Calculated properties

| formula | system | method | remark | result |
|---|---|---|---|---|
| CCHCHCCO* dissociation into CCHCHC* and CO* on Pt(111) | - | rev-vdW-DF2 | not checked against measurements | reaction energy (each species adsorbed separately) -0.71 eV |
| conversion of adsorbed Hf(NH3)F4 to adsorbed Hf(NH2)(HF)F3 on the Hf/N-terminated HfN(100) surface | - | r2SCAN+rVV10//rev-vdW-DF2 | this method puts whole depositions too far uphill | reaction energy (each species adsorbed separately) 1.41 eV |
| MgF2 (110) | ligand transfer F* + AlCl(CH3)2 → Cl* + AlF(CH3)2, which hands Cl to a top Mg atom (originally bonded to 5 F), 1.58 nm² surface cell | r2SCAN+rVV10 | not checked against measurements; the ligand ends on another atom | reaction energy (from the most strongly bound state found to the separated products) 2.29 eV |
| elementary step Ta(CH3O)5(NH3)* → Ta(CH3OH)(CH3O)4(NH2)* on the N termination of ε-TaN(10-11) | - | rev-vdW-DF2 | this method puts whole depositions too far uphill | reaction energy (each species adsorbed separately) 0.57 eV |
| a-SiO2 (1.4 free OH nm⁻²) | etch step (*O)3Si(OH) + H2O(g) → (*O)2Si(OH)2 + *OH (H2O breaking the Si-O back bond, with a neighbouring group of the surface as the proton's relay), reacting Si initially has O nearest neighbors at 1.62, 1.64, 1.64 and 1.66 Å and loses its bond to the one at 1.64 Å, 1.45 nm² cell | rev-vdW-DF2//r2SCAN+rVV10 | not checked against measurements; one patch of a glass that a learned potential made; one site of one small amorphous model; other bonds change too; the surface is metastable, as it has a lower form | reaction energy (from the separated reactants to the product) -0.80 eV |
| reaction Sc(MeCp)3* → Sc(cyclo[C(CH2)CHCHCHCH])(MeCp)2* + H* on Sc/Si-terminated ScSi(010) (axes c < a < b) | - | RPBE//rev-vdW-DF2 | this method puts whole depositions too far uphill; an adsorbed state has a lower form, perhaps behind a barrier; an adsorbate's ring lies on the surface, and has nearly left its metal | reaction energy (each species adsorbed separately) -0.58 eV |
| the reaction HCOOH* → HCOO* + H* on Ir(111) precovered with 1.9 hfac per nm² | 1.61 nm² cell, hfac: hexafluoroacetylacetonate | rev-vdW-DF2 | not checked against measurements | reaction energy (each species adsorbed separately) -0.60 eV |
| otherwise Cl-covered Ge(001)-2×1 | reaction I* + H* → HI(g) (recombinative desorption) at the two atoms of one dimer (Ge-I and Ge-H), 2.56 nm² cell | HSE06-D3(BJ)//r2SCAN+rVV10 with a ωB97M-V cluster correction | not checked against measurements | reaction energy (to the separated products) 2.35 eV |
| reaction RuH2* + H* → RuH* + H2* on the Al/Ru-terminated RuAl(110) surface | - | RPBE//rev-vdW-DF2 | this method puts whole depositions too far uphill | reaction energy (each species adsorbed separately) 0.21 eV |
| reaction Ru(CH2CHCHCH2)(PhEt)* + O* → Ru(PhEt)* + CH2CHCHCH2O* on Ru(10-11) | PhEt: ethylbenzene | RPBE//rev-vdW-DF2 | this method puts whole depositions too far uphill; an adsorbate's ring lies on the surface, and has nearly left its metal | reaction energy (each species adsorbed separately) 0.19 eV |
| β-Si3N4(0001) with 6.0 NH2 and 6.0 NH per nm² | reaction N-SiH2(NEt2)* + NH2 → N-SiH(NH2)(NEt2)* + H (ligand's substitution by a radical; following N-H* + SiH2(NEt2)2 → N-SiH2(NEt2)* + HNEt2; the grafted Si is bonded to one NH of the surface), 1.50 nm² cell | RPBE//r2SCAN+rVV10 | not checked against measurements | reaction energy (from the separated reactants to the separated products) -0.50 eV; reaction energy (from the separated reactants to the adsorbed products, before desorption) -0.47 eV; desorption energy of the gaseous product -0.04 eV |
| the reaction CH2C(C)CH2* → CH2C(C)CH* + H* on Al/Cu-terminated η2-CuAl(001) (axes b < c < a) | - | r2SCAN+rVV10//rev-vdW-DF2 | not checked against measurements | reaction energy (each species adsorbed separately) 1.38 eV |